[r²SCAN] CPSb2Ti4 (P-3m1) (remark: metallic, and in good metals electrons carry most of the heat): electronic thermal conductivity by Wiedemann Franz at 300 K (PBEsol) = 14 W/(m K), bulk over shear modulus = 4.04, longitudinal sound speed = 5.45 km/s, transverse sound speed = 2.35 km/s, mean sound speed = 2.66 km/s, Debye temperature = 311 K, minimum lattice thermal conductivity = 0.88 W/(m K)